At the DFT (LDA) level, Na2LiSbSe4 (space group I-4) (remark: doubtful: it relaxed to a cell whose proportions differ from the given one's by over 8%) shows a calculated band gap of 0.83 eV.
At the DFT (LDA) level, intermetallic VNi2Sn (space group Fm-3m) (on the lattice of NbNi2Sn) shows a calculated band gap of 0.00 eV.
At the hybrid DFT (HSE06) level, potassium hexafluorobismuthate (space group P312) shows a calculated band gap of 5.84 eV.
According to WC, intermetallic BaSrGa4 (space group F-43m) has a calculated band gap of 0.00 eV.
At the DFT (LDA) level, intermetallic MnPd2Ga (space group Fm-3m) shows a calculated band gap of 0.00 eV.
At the DFT (PBEsol) level, intermetallic Sr2ZnGa3 (space group Pmm2) (remark: doubtful: it relaxed to a cell whose proportions differ from the given one's by over 8%) shows a calculated band gap of 0.00 eV.
At the hybrid DFT (HSE06) level, the rubidium cadmium indium bromide RbCdInBr6 (space group P312) shows a calculated band gap of 3.86 eV.
According to hybrid DFT (HSE06), Mg2NF (space group I4_1/amd) has a calculated band gap of 3.58 eV.